{"compound": "GaInO3", "space_group": "No. 148", "system": "(0001) surface, 14.1 Å film", "method": "PBEsol", "electron affinity χ [eV]": 4.53}
{"compound": "NbSi4C5", "space_group": "No. 8", "system": "nitrogen-on-carbon substitution (N_C) (next to 4 Si), 1 in 25", "method": "PBEsol", "DOS near EF (about ±0.4 eV) [states/eV per atom]": 0.224}